Ta4Mo2ZnGa3 in Amm2 / SG4 / formation energy per atom -0.20 eV/atom